SevenNet-l3i5 (machine-learned potential) gives MnFe$_{2}$Pt$_{4}$Pd$_{5}$ (space group Pmmm, no. 47) a bulk modulus B of 184 GPa.
optB88-vdW gives SnSi$_{3}$Ge$_{4}$ (space group I$\bar{4}$2m, no. 121) (remark: doubtful: it includes the strain energy of another functional's geometry) an E$_{form}$ of 0.08 eV/atom.